compound & case & theory & remark & result \\
\hline
reactant complex of the gas-phase ligand exchange CoCp2 + AlCl3 → CoCpCl + AlCpCl2 & doublet state & PBE0-D3(BJ)//ωB97X-D3(BJ) & not checked against measurements & H(298 K) − ΣH(free reactants, 298 K) -91.2 kJ/mol \\
gas-phase reaction GeCl3Br → GeCl3 + Br & - & r²SCAN-D4//PBE0-D3(BJ) & - & BDE_298 300.9 kJ/mol \\
cubic TiC & H hopping between interstitial positions, path: the lowest for long-range travel & RPBE & not checked against measurements & minimum eigenvalue of ΔP$_{ij}$ = P$_{ij}$(saddle) − ⟨P$_{ij}$(ground state)⟩, averaged over orientations, P being the elastic dipole tensor (positive for expansion) -2.6 eV; intermediate principal value of the saddle-point elastic dipole tensor relative to the orientation-averaged ground state (positive = expansive) -1.4 eV; maximum eigenvalue of the elastic dipole difference P$_{saddle}$ − ⟨P$_{gs}$⟩, with ⟨ ⟩ the average over orientations (positive = expansive) -1.4 eV \\
Rh(CH2CHCH2)2(CH2CHCH) adsorbed on Rh(111) & - & r²SCAN+rVV10//rev-vdW-DF2 & the same calculation in rev-vdW-DF2 missed its lab check; the slab's lower magnetic state isn't used & reaction energy of formation from solid rhodium, gaseous CH$_{4}$ and gaseous H$_{2}$ 7.87 eV \\